{"compound": "perovskite NaTaO3", "system": "(001) film at +1% biaxial strain, space group P21/m", "method": "r²SCAN+rVV10", "remark": "not checked against measurements", "mean bond length of Na [Å]": 2.560, "shortest bond of Na [Å]": 2.387, "effective coordination number of Na": 8.1, "largest displacement of Na from its ideal site [Å]": 0.14, "mean bond length of Ta [Å]": 1.984, "shortest bond of Ta [Å]": 1.975}